Calculated properties

According to r²SCAN-D4//ωB97X-D3(BJ), the gas-phase dissociation CH3CHFCH3 → CH3CHF + CH3 (parent molecule: 2-fluoropropane) (remark: not checked against measurements) has a ΔE_diss(0 K) of 3.50 eV. According to r²SCAN-D4//ωB97X-D3(BJ), the gas-phase dissociation Hf(NEt2)3 → Hf(NEt2)2 + NEt2 (remark: not checked against measurements) has a ΔE_diss(0 K) of 4.12 eV. According to B2GP-PLYP-D3(BJ)//ωB97X-D3(BJ), cleavage of the CrO(OH)2–O bond in gas-phase CrO2(OH)2 (remark: not checked against measurements; the double hybrid and the other functionals disagree; spin-contaminated) has a ΔE_diss(0 K) of 6.02 eV. At the ωB97M-V//ωB97X-D3(BJ) level, the gas-phase dissociation InMe(NHtBu) → In(NHtBu) + CH3 (remark: not checked against measurements) shows a ΔE_diss(0 K) of 0.82 eV. According to B2GP-PLYP-D3(BJ)//ωB97X-D3(BJ), the gas-phase dissociation Se(NH2)(OiPr) → Se(NH2) + OiPr (remark: not checked against measurements) has a ΔE_diss(0 K) of 2.30 eV. According to r²SCAN-D4//ωB97X-D3(BJ), cleavage of the CrBr2–Br bond in gas-phase CrBr3 (remark: not checked against measurements) has a ΔE_diss(0 K) of 2.68 eV. At the B2GP-PLYP-D3(BJ)//ωB97X-D3(BJ) level, cleavage of the WF–S bond in gas-phase WSF (remark: not checked against measurements) shows a ΔE_diss(0 K) of 5.84 eV. At the r²SCAN-D4//ωB97X-D3(BJ) level, the gas-phase dissociation Si(O)H2 → SiH2 + O (remark: not checked against measurements) shows a ΔE_diss(0 K) of 6.44 eV. At the CCSD(T)//ωB97X-D3(BJ) level, the gas-phase dissociation ZrCl2Br → ZrCl2 + Br (remark: not checked against measurements) shows a ΔE_diss(0 K) of 4.60 eV. At the ωB97M-V//ωB97X-D3(BJ) level, the gas-phase dissociation BH2(OEt) → BH(OEt) + H (remark: not checked against measurements) shows a ΔE_diss(0 K) of 4.47 eV. At the ωB97M-V//ωB97X-D3(BJ) level, the gas-phase dissociation Ta(OEt)4 → Ta(OEt)3 + OEt (remark: not checked against measurements; a structure keeps a stray imaginary mode) shows a ΔE_diss(0 K) of 3.72 eV. At the PBE0-D3(BJ)//ωB97X-D3(BJ) level, the gas-phase dissociation WOF4(OMe2) → WF4(OMe2) + O (remark: not checked against measurements) shows a ΔE_diss(0 K) of 7.27 eV. According to PBE0-D3(BJ)//ωB97X-D3(BJ), vapor-phase Pt(CO)3 splitting into neutral Pt(CO)2 and CO fragments (remark: not checked against measurements) has a ΔE_diss(0 K) of 1.10 eV. At the CCSD(T)//ωB97X-D3(BJ) level, the gas-phase dissociation ZrMeF → ZrMe + F (remark: not checked against measurements; a ground state's spin is unsure; spin-contaminated) shows a ΔE_diss(0 K) of 6.62 eV. According to ωB97M-V//ωB97X-D3(BJ), the gas-phase dissociation BH2(OSiMe3) → BH(OSiMe3) + H (remark: not checked against measurements) has a ΔE_diss(0 K) of 4.38 eV. At the r²SCAN-D4//ωB97X-D3(BJ) level, the gas-phase dissociation GaMeF → GaF + CH3 (remark: not checked against measurements) shows a ΔE_diss(0 K) of 0.75 eV. At the PBE0-D3(BJ)//ωB97X-D3(BJ) level, the gas-phase dissociation WOS → WS + O (remark: not checked against measurements; a ground state's spin is unsure) shows a ΔE_diss(0 K) of 7.03 eV. According to B2GP-PLYP-D3(BJ)//ωB97X-D3(BJ), the gas-phase dissociation ZnEt2(OH2) → ZnEt(OH2) + C2H5 (remark: not checked against measurements) has a ΔE_diss(0 K) of 2.84 eV. According to ωB97M-V//ωB97X-D3(BJ), the gas-phase dissociation MoSCl2 → MoCl2 + S (remark: not checked against measurements) has a ΔE_diss(0 K) of 4.41 eV. According to ωB97M-V//ωB97X-D3(BJ), the gas-phase dissociation GeBr2I2 → GeBrI2 + Br (remark: not checked against measurements) has a ΔE_diss(0 K) of 2.88 eV. At the B2GP-PLYP-D3(BJ)//ωB97X-D3(BJ) level, the gas-phase dissociation SiCl2(NMe2)2 → SiCl2(NMe2) + NMe2 (remark: not checked against measurements) shows a ΔE_diss(0 K) of 4.17 eV. At the PBE0-D3(BJ)//ωB97X-D3(BJ) level, cleavage of the MoO–Br bond in gas-phase MoOBr (remark: not checked against measurements) shows a ΔE_diss(0 K) of 4.06 eV. At the CCSD(T)//ωB97X-D3(BJ) level, the gas-phase dissociation CH2SiMe3 → CH3Si(CH2)CH3 + CH3 (parent molecule: trimethylsilylmethyl radical) (remark: not checked against measurements) shows a ΔE_diss(0 K) of 2.27 eV. According to PBE0-D3(BJ)//ωB97X-D3(BJ), the gas-phase dissociation InMe2(OMe) → InMe2 + OCH3 (remark: not checked against measurements) has a ΔE_diss(0 K) of 3.17 eV.